First-principles data

formula; space group; system; theory; remark; result
RuCo2NiSi8; C2/m; (100) in-plane biaxial strain of +1%; PET-OMat-S (machine-learned potential); -; "energy relative to the unstrained cell 1.603 meV/atom; mean in-plane stress, positive in tension 2.052 GPa"
Ga5AlN6; P3m1; (0001) in-plane biaxial strain of -1.2%; PBE; -; "energy relative to the unstrained cell 4.301 meV/atom; mean in-plane stress, positive in tension -5.011 GPa"
Hg2SSe; P-4m2; (001) plane strained biaxially by +1%, remaining dimensions unchanged; r2SCAN; doubtful: it includes the strain energy of another functional's geometry; energy relative to the unstrained cell 6.876 meV/atom
1T-SnSe2; P-3m1; +3% uniaxial strain along [1-100], other dimensions held; PBE+D3(BJ); -; "energy relative to the unstrained cell 6.924 meV/atom; uniaxial stress, positive in tension 2.825 GPa"
SrCaRu2O6; Amm2; +0.8% uniaxial strain parallel to [001]; MACE-MPA-0 (machine-learned potential); -; "energy relative to the unstrained cell 0.344 meV/atom; uniaxial stress, positive in tension 1.154 GPa"
In2PAs; I-42d; +0.5% uniaxial strain along [001]; PBEsol; -; "energy relative to the unstrained cell 0.110 meV/atom; uniaxial stress, positive in tension 0.264 GPa"
paraelectric SnPS3; -; (001) plane strained biaxially by +1.5%, remaining dimensions unchanged; WC; doubtful: it includes the strain energy of another functional's geometry; energy relative to the unstrained cell 9.969 meV/atom
MgZnO2; Cm; +1.5% biaxial strain in the (001) plane; PET-OMAD-S+D3(BJ) (machine-learned potential); -; "energy relative to the unstrained cell 2.735 meV/atom; mean in-plane stress, positive in tension 2.495 GPa"